Simulation summary

r2SCAN gives HfTi7Si7Ge in Pm (+3% equibiaxial strain in (001)) a longest distance from Ge to its first shell of neighbours of 2.850 Å and a strain normal to the (001) plane of -1.540 %.
PBEsol predicts that Pd5CoSi2Ge in Amm2 (-3% [100] uniaxial strain) has a longest distance from Ge to its first shell of neighbours of 2.667 Å and a mean transverse strain of 1.326 %.